Cr3Te4 (C2/m), (001) surface, 12.3 Å film
functional: PBE
E_surf: 0.78 J m-2